ωB97X-D3(BJ) run on the reactant complex of the gas-phase ligand exchange ScCp2Cl + Al(CH3)3 → Sc(CH3)Cp2 + Al(CH3)2Cl, singlet finished: Sc–Cl separation for the bond that undergoes scission in the reaction = 2.38 Å, bond order (Mayer) of the Sc–Cl bond broken on going from reactants to products = 1.02, Al–C separation for the bond that undergoes scission in the reaction = 2.01 Å, bond order (Mayer) of the Al–C bond broken on going from reactants to products = 0.78, Sc–C distance (bond formed in the reaction) = 2.48 Å, Sc-C Mayer bond order (bond formed by the reaction) = 0.45
ωB97X-D3(BJ) run on Sc(C2H5)2Cl + Zn(C2H5)2 → Sc(C2H5)3 + Zn(C2H5)Cl (gas-phase ligand exchange) finished: reacting Sc-Cl bond length in reactant 1 = 2.34 Å, MBO(Sc–Cl) for the reacting bond in the first reactant = 0.95, atomic charge of Sc in the first reactant from Hirshfeld population analysis = 0.55 e, length of the reacting Zn–C bond in the second reactant = 1.96 Å, Mayer bond order of the second reactant's reacting zinc–carbon bond = 0.97, Hirshfeld charge on Zn in the second reactant = 0.48 e